{"formula": "reduced-density amorphous InGaZnO4 (ρ = 5.53 g cm⁻³)", "case": "In atom (neighbours O at 2.06, 2.09, 2.28, 2.37 and 2.39 Å; H at 1.91 Å; nearest metal Zn at 3.15 Å; 1.91 Å from the defect) at an O vacancy holding one H (charge +1; as H on metal; the missing O was bonded to 2 In and 1 Zn; nearest metals In at 2.1 Å, In at 2.1 Å, Zn at 2.7 Å, Zn at 3.6 Å and Zn at 3.6 Å)", "xc": "r2SCAN ΔSCF", "remark": "not checked against measurements; a learned potential made the glass; without the cell's charged background, about 0.2 eV higher per unit of positive charge", "ΔBE(In 3d) relative to the In mean in the defect-free film [eV]": 0.18}